{"compound": "HfTa2N4H2", "space_group": "P-3m1", "system": "plane: (0 0 1), along: 1 0 0", "method": "r2SCAN", "peak shear stress of the perfect crystal on (001) along the a axis [GPa]": 0.9, "shear strain at peak stress [%]": 4}